Compound & Symmetry & Method & Volume per atom [Å^3/atom] \\
\hline
rhombohedral AlAs6In6Sb & R3m & HSE06 & 28.5 \\
cubic Co2Ge & Fm-3m & PET-OMat-S (machine-learned potential) & 13.4 \\